DFT results

r2SCAN-L run on trigonal Pd7SeTe8 (P3m1), two solute atoms near each other (remark: doubtful: it includes the strain energy of another functional's geometry) finished: pair interaction energy E_int (negative values indicate attraction) = -0.186 eV
r²SCAN run on tetragonal Al3CoRu2(1 0 1) surface (P4/mmm), 11.1 Å thick film finished: vacuum work function = 4.13 eV
r2SCAN+rVV10 run on tetragonal NiVLaP2 (I-4m2) finished: density of states N(E) averaged over approximately E_F ± 0.4 eV = 0.427 states/eV per atom, DOS spin polarization near E_F = 34.78 %, largest on-site spin moment = 1.504 Bohr magnetons
revPBE0 run on monoclinic ZnBF5 (C2/c), Cd dopant on a Zn site (Cd_Zn), 1 out of 4 finished: calculated largest spacing between adjacent energy levels near the Fermi level = 8.308 eV, calculated E_gap (HOMO-LUMO) = 8.308 eV
r²SCAN run on monoclinic In4Cu4Pb5Mg (C2/m) (remark: doubtful: it includes the strain energy of another functional's geometry) finished: energy relative to the composition-weighted average of Mg3Cu2In2 and Pb3Cu2In2 in their Cmmm forms = -12.75 meV/atom
rVV10 run on orthorhombic VOF3 (vanadium trifluoride oxide) (Cmc2_1), 2D sheet, 2L finished: cleaving energy = 0.32 J m-2
HISS run on MoMn2B4 (Immm) finished: density of states N(E) averaged over approximately E_F ± 0.4 eV = 0.180 states/eV per atom, DOS spin polarization near E_F = 0.99 %, largest on-site spin moment = 3.252 Bohr magnetons
HSE run on rhombohedral Ba2NCl (R-3m), S dopant on a Cl site (S_Cl), 1 out of 7 finished: calculated largest spacing between adjacent energy levels near the Fermi level = 1.735 eV, calculated E_gap (HOMO-LUMO) = 0.000 eV, total magnetic moment per cell = 0.999 Bohr magnetons, largest on-site spin moment = 0.122 Bohr magnetons